Computed values

At the r²SCAN+rVV10 level, a Sb atom (bonded to 3 O) of gaseous triethoxoantimony (Sb(OEt)3) (molecule in isolation) shows a d_min(Sb–O) of 1.94 Å and a d_max(Sb–O) of 1.97 Å.